DFT-PBEsol gives Cd₃Ge₅Se₂Te₆ (No. 8) a ΔH_f of -0.19 eV/atom. PET-OMat-S (machine-learned potential) gives CoPd₃GeSi₃ (No. 6) a ΔH_f of -0.48 eV/atom. TM predicts that Y₂FeC₂ (No. 12) (moments aligned ferromagnetically) (remark: doubtful: it includes the strain energy of another functional's geometry) has a ΔH_f of -0.33 eV/atom. DFT-PBEsol gives K₂RuF₆ (No. 164) a ΔH_f of -2.33 eV/atom. DFT (LDA) predicts that Ti2FeN (R-3m) has a ΔH_f of -1.28 eV/atom. r2SCAN+SOC gives Ta4Sb2AsP (P-3m1) a ΔH_f of -0.19 eV/atom. rev-vdW-DF2 predicts that CdAs₂S₄ (No. 166) has a ΔH_f of -0.32 eV/atom. HSE06+D3(BJ) predicts that NbTiMoS₆ (No. 156) has a ΔH_f of -1.24 eV/atom. Experiment gives Ag0.5Au0.5 (alloy, Fm-3m) a formation enthalpy of -0.95 kcal/mol (solid solution). WC gives AuAg (No. 166) (remark: doubtful: it includes the strain energy of another functional's geometry) a ΔH_f of -0.05 eV/atom. SCAN+rVV10 gives Sc₂Se₂Te (No. 71) a ΔH_f of -1.71 eV/atom. r2SCAN+D3(BJ) gives Te₂I (No. 12) a ΔH_f of -0.18 eV/atom. PET-OMat-S (machine-learned potential) gives ReCr₈ (No. 139) a ΔH_f of 0.01 eV/atom. PET-OMat-S (machine-learned potential) gives Ga5Al3N5As3 (Pm) a ΔH_f of -0.02 eV/atom. Experimentally, Al2Si2O7 (phase not stated) has a formation enthalpy of -767.5 kcal/mol (298 K). DFT-r2SCAN predicts that Al₂Si₂O₇ (No. 11) has a ΔH_f of -3.05 eV/atom. vdW-DF-C09 gives HfTi3MoC5 (R3m) a ΔH_f of -0.84 eV/atom. DFT-r2SCAN gives AuSb₃O₆ (No. 10) a ΔH_f of -0.97 eV/atom.